Simulation summary

Cu self-diffusion along the Σ13 (431)[-111] symmetric tilt grain boundary in fcc Cu by DFT (PBEsol) (remark: the same calculation in r2SCAN missed its lab check) -> migration barrier of the Cu vacancy (along [-111]) 1.00 eV, migration barrier of the Cu vacancy (along [2-57]) 1.00 eV, migration barrier of the Cu self-interstitial (along [-111]) 1.06 eV, migration barrier of the Cu self-interstitial (along [2-57]) 1.06 eV